First-principles data

G0W0@ωB97X-D3(BJ)//ωB97X-D3(BJ) gives gaseous CH4 (name: methane) a binding energy of occupied level 1 (counted from the highest, with levels of like energy grouped) of 14.4 eV.

G0W0@ωB97X-D3(BJ)//ωB97X-D3(BJ) predicts that gaseous Mg(NH2)(OtBu) (name: amido(tert-butoxo)magnesium) has a binding energy of occupied level 1 (counted from the highest, with levels of like energy grouped) of 9.0 eV.

G0W0@ωB97X-D3(BJ)//ωB97X-D3(BJ) gives gaseous MoO2Cl (name: chlorodioxomolybdenum) (remark: not checked against measurements) a binding energy of occupied level 1 (counted from the highest, with levels of like energy grouped) of 9.7 eV, a binding energy of occupied level 2 (counted from the highest, with levels of like energy grouped) of 12.0 eV, a binding energy of occupied level 3 (counted from the highest, with levels of like energy grouped) of 12.4 eV, a binding energy of occupied level 4 (counted from the highest, with levels of like energy grouped) of 12.5 eV, a binding energy of occupied level 5 (counted from the highest, with levels of like energy grouped) of 12.9 eV and a binding energy of occupied level 6 (counted from the highest, with levels of like energy grouped) of 13.7 eV.

G0W0@ωB97X-D3(BJ)//ωB97X-D3(BJ) predicts that gaseous Si2H5 (name: disilanyl radical) (remark: not checked against measurements) has a binding energy of occupied level 1 (counted from the highest, with levels of like energy grouped) of 8.5 eV, a binding energy of occupied level 2 (counted from the highest, with levels of like energy grouped) of 11.0 eV, a binding energy of occupied level 3 (counted from the highest, with levels of like energy grouped) of 11.3 eV, a binding energy of occupied level 4 (counted from the highest, with levels of like energy grouped) of 12.5 eV, a binding energy of occupied level 5 (counted from the highest, with levels of like energy grouped) of 12.8 eV and a binding energy of occupied level 6 (counted from the highest, with levels of like energy grouped) of 13.2 eV.